DFT results

formula & theory & remark & result \\
\hline
AlSn on amorphous HfO2 & r2SCAN & a learned potential made the glass; this method failed a lab check: effective work function on HfO₂ & effective metal work function 3.58 eV \\
TaY/a-Al$_{2}$O$_{3}$ stack & r2SCAN & a learned potential made the glass; this method failed a lab check: effective work function on HfO₂ & effective metal work function 3.45 eV \\
AgHf on amorphous ZrO2 & r2SCAN & a learned potential made the glass; this method failed a lab check: effective work function on HfO₂ & effective metal work function 3.70 eV \\
Mo$_{3}$Hf/a-Al$_{2}$O$_{3}$ stack & r2SCAN & a learned potential made the glass; this method failed a lab check: effective work function on HfO₂ & effective metal work function 3.91 eV \\
Al3Co on amorphous ZrO2 & r2SCAN & a learned potential made the glass; this method failed a lab check: effective work function on HfO₂ & effective metal work function 3.65 eV \\
Ru$_{3}$Ti/a-SiO$_{2}$ stack & r2SCAN & a learned potential made the glass & effective metal work function 4.23 eV; vacuum work function of the electrode cleaved from the insulator 4.10 eV; unrelaxed work of adhesion 1.45 J/m2 \\
AuHf/a-SiO$_{2}$ stack & r2SCAN & a learned potential made the glass & effective metal work function 4.17 eV; vacuum work function of the electrode cleaved from the insulator 3.89 eV; unrelaxed work of adhesion 1.81 J/m2 \\
Rh/a-ZrO$_{2}$ stack & r2SCAN & a learned potential made the glass; this method failed a lab check: effective work function on HfO₂ & effective metal work function 4.76 eV \\